RPBE gives W diffusion along the (10-13)[1-210] symmetric tilt grain boundary in hcp Ru (remark: the same calculation in r2SCAN missed its lab check) a segregation energy referenced to the solute's lowest-energy site in bulk Ru (negative values favor segregation) of -0.25 eV. r2SCAN gives Si diffusion along the coincidence interface of Ru(0001) with Ti-terminated TiN(111) (matched at 16:13 surface cells, rotated by 13.9°, TiN strained by 0.3% and 0.3%) (remark: this method missed its lab check; an idealized interface) a segregation energy referenced to the solute's lowest-energy site in bulk Ru (negative values favor segregation) of -0.61 eV.